First-principles data

## InTiIrO5 (Pmc2_1)
r²SCAN+U results
formation energy per atom: -2.02 eV per atom

## Mn4VO5 (I4/m), start: HSE06
spin-polarised G0W0 from HSE06 results
energy of the lowest unoccupied d state relative to the CBM (G0W0 on HSE06): 1.86 eV

## TaNi9Ga2 (P4/mmm)
DFT-r2SCAN results
shear modulus of elasticity: 100 GPa
E: 260 GPa

## MnAlB3O7 (C2/m)
r²SCAN+U results
remark: the magnetic order is undecided
maximum local moment m_max: 4.48 μ_B
magnetic polarization J: 0.00 T
energetic preference for ferromagnetism over the lowest-lying alternative ordering: 0.0 meV per magnetic atom

## Ba3NbAs3O (Pnma)
DFT-r2SCAN results
computed E_g (direct): 1.34 eV

## LaY2Ti4N8 (I4/mmm)
DFT-r2SCAN results
net magnetic moment μ: 0.00 μ_B/atom

## Nb5Fe3 (Cmmm)
DFT-r2SCAN results
volume: 15.6 Å³/atom

## Y4AuTe3 (Cmmm)
r²SCAN+rVV10 results
shear modulus of elasticity: 31 GPa
E: 79 GPa